First-principles data

yttrium hafnium rhodium silicide Y$_3$Hf$_3$Rh$_9$Si$_2$ in P$\bar{6}$2m, no. 189 by r²SCAN => V/N 17 Å³/atom
Sc-Ag-Ga compound ScAgGa in Imm2, no. 44 by r²SCAN => plasma frequency 3.54 eV, square root of the mean-square Fermi velocity 4.81 ×10⁵ m/s, product of resistivity and mean free path 20.2 ×10⁻¹⁶ Ω m², min. plasma freq. 3.19 eV, maximum plasma frequency 3.77 eV, resistivity–mean free path product along the best axis 16.1 ×10⁻¹⁶ Ω m²
sodium nickel neptunium telluride Na$_2$Ni$_2$NpTe$_4$ in C2/m, no. 12 by r²SCAN+rVV10 => Ni spin moment magnitude (with SOC) 0.80 μB, Np spin moment magnitude (with SOC) 3.39 μB, total spin moment M$_{spin}$ with spin–orbit coupling (SOC) 1.48 μB per formula unit
C$_{14}$H$_{24}$Cu$_2$O$_{22}$ in P$\bar{1}$, no. 2 by r²SCAN+rVV10 shifted to the HSE06 gap => direct absorption onset at α = 1 μm⁻¹ 4.45 eV, calculated absorption onset energy minus bandgap 0.03 eV, direct absorption onset at α = 10 μm⁻¹ 5.76 eV, linear absorption coefficient (direct transitions, 589 nm) 0.00 per μm, η$_{max}$ of an ideal 0.5 μm thick solar cell (direct transitions only) 0.0 %
chiolite-type Na$_5$Fe$_3$F$_{14}$ in P4/mnc, no. 128 by r²SCAN+U => E(VB) − E(VB−1) in the spin channel of the valence-band maximum 0.00 eV, magnitude of the VBM offset between spin channels 0.21 eV
K3AgU2S6 in C2/m by r²SCAN+rVV10 => occupied U 5f band centre relative to E$_F$ -1.19 eV, number of electrons in occupied 3p states per S atom 4.7, occupied S 3p band centre relative to E$_F$ -3.24 eV
Ca$_2$P$_2$S$_6$ in R$\bar{3}$, no. 148 by r²SCAN+rVV10 shifted to the HSE06 gap => direct absorption onset at α = 1 μm⁻¹ 4.00 eV, calculated absorption onset energy minus bandgap 0.23 eV, direct absorption onset at α = 10 μm⁻¹ 4.59 eV, linear absorption coefficient (direct transitions, 589 nm) 0.00 per μm, η$_{max}$ of an ideal 0.5 μm thick solar cell (direct transitions only) 0.1 %
Ba-In-Sn compound Ba$_2$InSn$_7$ in P$\bar{4}$m2, no. 115 by r²SCAN => V/N 32 Å³/atom
potassium thallium calcium chloride KTlCaCl$_4$ in I4mm, no. 107 by r²SCAN+rVV10 shifted to the HSE06 gap => long-wavelength index of refraction 1.72, electronic dielectric constant 2.96, real refractive index (589 nm) 1.75, birefringence Δn at long wavelengths 0.040, birefringence Δn at 589 nm 0.042, Abbe number (ν$_d$) 31
MgPd2Si2 in Fmmm by r²SCAN => elastic stiffness C11 177 GPa, elastic stiffness C12 97.3 GPa, elastic stiffness C13 106 GPa, elastic stiffness C22 127 GPa, elastic stiffness C23 129 GPa, elastic stiffness C33 201 GPa
vanadium sulfide VS$_2$ in P$\bar{6}$m2, no. 187 by HSE06 => calculated smallest direct band-gap energy E$_g$,dir 0.95 eV
barium hafnium zirconium sulfide Ba$_2$HfZrS$_6$ in Fm$\bar{3}$m, no. 225 by r²SCAN+rVV10 => modulus of rigidity (G) 46.2 GPa, Young modulus 117 GPa, Poisson ratio 0.26, volumetric mass density 4.91 g/cc, inverse volume compressibility 81.9 GPa, universal elastic anisotropy index 0.37